Task: estimate the BEEF-vdW result for ordered Ba0.5Sr0.5Al3 (Amm2).
Answer: theoretical density 3.21 g cm⁻³ and DOS(E_F) 0.45 per eV per atom

Task: estimate the r²SCAN result for Pt2ThK (Pmmn).
Answer: theoretical density 10.18 g cm⁻³, formation energy ΔE_cp relative to the most competing phases 158 meV/atom, cohesive energy (E_coh) 5.37 eV atom⁻¹ and DOS(E_F) 0.39 per eV per atom

Task: estimate the r²SCAN result for SnLi6Ge2O9 (Cmc2_1).
Answer: theoretical density 3.76 g cm⁻³, formation energy ΔE_cp relative to the most competing phases 55 meV/atom and cohesive energy (E_coh) 4.61 eV atom⁻¹

Q: What does r²SCAN give for ZnBa2TeO6 (R-3m)?
A: The theoretical density is 6.63 g cm⁻³, the formation energy ΔE_cp relative to the most competing phases is -41 meV/atom and the cohesive energy (E_coh) is 4.69 eV atom⁻¹.